Simulation summary

WC gives SnSSe [P-3m1] ((0001)-plane biaxial strain: +0.5%) a calculated smallest direct gap of 0.948 eV.
PET-OMat-S (machine-learned potential) gives RuCoNi [I4mm] (remark: without LO-TO splitting) a highest zone-center phonon of 253 cm⁻¹.
r2SCAN predicts that CaCH<sub>2</sub>O<sub>3</sub>Cl [C2/m] (remark: doubtful) has an electron effective mass of 3.64 electron masses.
PBEsol predicts that Mg5S3SeTe [R3m] has a density of 2.799 g/cm³, a mean distance to the nearest neighbour of 2.498 Å, a lattice constant a of 4.135 Å, a lattice constant c of 50.98 Å and a mean distance from the Mg site to its 4 nearest neighbours of 2.543 Å.
PBEsol predicts that Fe<sub>3</sub>Co<sub>4</sub>Ni<sub>5</sub> [Pmm2] (+1.8% [001]/[010] shear strain) has a magnetic moment of 1.45 μB per atom.
r2SCAN predicts that H2TaNbO6 [R-3] (remark: without LO-TO splitting) has a highest zone-center phonon of 1298 cm⁻¹.
PBE gives 3C-SiC ((001)-plane biaxial strain: +0.5%) a lowest optical phonon at the zone centre (negative if imaginary) of 768.5 cm⁻¹, a mean electronic relative permittivity of 7.023, a long-wavelength refractive index (mean over directions) of 2.650 and a birefringence (extraordinary less ordinary index) of -0.006. Experimentally, unstrained SiC (3C, F-43m) has an electronic permittivity of 6.52. Experimentally, unstrained SiC (phase not stated) has a size of the birefringence of 0.043 (single crystal, at 589 nm). Experimentally, unstrained SiC (zincblende, F-43m) has a refractive index of 2.6.
PBE predicts that Mn<sub>2</sub>PF [Pm] has a calculated band gap of 0.00 eV.
PET-OMat-S (machine-learned potential) gives Pd3Ag3Sn2 [Pmm2] (+2.25% shear strain between [010] and [100]) an energy relative to the unstrained cell of 0.690 meV/atom and a shear stress of 0.550 GPa.
PBE predicts that gray antimony (Sb) ((0001)-plane biaxial strain: +1%) has a lowest optical phonon at the zone centre (negative if imaginary) of 99.84 cm⁻¹.
RPBE predicts that Ti2Mo2CN [I-4m2] (at 3 GPa) has a density of states within about 0.2 eV of the Fermi level of 0.832 states/eV per atom.
LDA gives FePtNi<sub>2</sub> [Pmmm] (biaxially strained by +2.4% in the (001) plane, cell otherwise fixed) a mean distance to the nearest neighbour of 2.493 Å, a shortest distance from Pt to its first shell of neighbours of 2.587 Å and a longest distance from Pt to its first shell of neighbours of 2.644 Å.
r2SCAN predicts that BaSrCr2O6 [Fm-3m] (+3% biaxial strain in the (001) plane) has a density of states within about 0.2 eV of the Fermi level of 0.717 states/eV per atom and a largest spin moment on one atom of 1.976 μB.
Stillinger-Weber (force field) predicts that Hg<sub>3</sub>ZnS<sub>3</sub>Se [Pm] has a shear modulus (Hill average) of 25.46 GPa, a Young's modulus (Hill average) of 67.98 GPa, a Poisson's ratio (Hill average) of 0.335, a longitudinal speed of sound in a polycrystal of 3.793 km/s, a transverse speed of sound in a polycrystal of 1.890 km/s and an elastic Debye temperature of 217.3 K.
GFN1-xTB (tight binding) predicts that Ti<sub>2</sub>TaVC<sub>4</sub> [C2/m] ((001)-plane biaxial strain: -4.5%) has a volume of 8.1 Å³ per atom.
WC predicts that Pt<sub>2</sub>Cu [I4/mmm] (at the lattice parameters of Co<sub>2</sub>Cu) has a density of states within about 0.2 eV of the Fermi level of 0.921 states/eV per atom and a mean Fermi velocity of 4.530 10⁵ m/s.